Q: What does r2SCAN give for CsScHgF6 (P312, trigonal)?
A: The lattice constant a is 5.936 Å and the lattice constant c is 6.196 Å.

Q: What does r2SCAN+rVV10 give for fluorine incorporated on the oxygen sublattice (F(O)) (site 1 of 5) in CoC14N2H18O5 (Pm, monoclinic) (site fraction 1/5)?
A: The lattice constant a is 6.224 Å, the lattice constant b is 7.006 Å, the lattice constant c is 10.91 Å, the mean distance from the doped site to its nearest neighbour is 1.406 Å and the change in volume per atom is 5.050 %.

Task: estimate the r2SCAN result for Y2HfP3 (P-3m1, trigonal).
Answer: lattice constant a 3.886 Å and lattice constant c 9.601 Å

Q: What does r2SCAN give for Rb2KTlBr4 (P2/m)?
A: The lattice constant a is 8.299 Å, the lattice constant b is 4.798 Å and the lattice constant c is 8.324 Å.